Simulation summary

Within r2SCAN, ErPtSi [Pnma] is found to have a bulk modulus of 148 GPa.
the Sc$_{4}$SiS$_{2}$(130) surface [Cmcm] was studied in r2SCAN, where its work function equals 3.43 eV.
BaGa4O7 [C2/c] was studied in a calculation of effective masses (r²SCAN on HSE06's structure, without spin-orbit coupling), where its distance from the electrons' edge to the other spin's equals 0.00 eV, its electrons' distance to the next band at their edge equals 2.59 eV, its holes' least distance to the next band, among the states near their edge equals 0.58 eV, its hole mass in the lightest direction equals 0.84 mₑ, its distance from the holes' edge to the other spin's equals 0.00 eV and its holes' distance to the next band at their edge equals 0.69 eV.
Within r2SCAN, the MgGa$_{2}$GeN$_{4}$(110) surface [Pmn2$_{1}$] is found to have a surface energy of 1.73 J/m².